At the DFT (LDA) level, CaIr5 [P6/mmm] shows a density of states within about 0.2 eV of the Fermi level of 1.433 states/eV per atom.
At the HISS level, Ti₆CuRhPt₄ [#65] shows a theoretical band gap of 0.00 eV.